formula  space group  method  formation energy [eV per atom]
Sr3OS2  P-3m1  DFT (r2SCAN)  -2.53
AgCu2GeF8  P-1  DFT (r2SCAN)  -1.94